DFT results

## a shorted capacitor of tetragonal (P4mm) BaTiO3 (001) between Cr(001) electrodes, 16 cation planes thick, ending in TiO2 below and BaO above, bcc Cr strained to fit the film, abrupt single-domain model
r2SCAN+rVV10 results
remark: not checked against measurements
minimum principal strain of the electrode matched to the film (tensile positive): -0.6 %
higher principal misfit strain in the electrode fitted to the film (+ tensile, − compressive): -0.6 %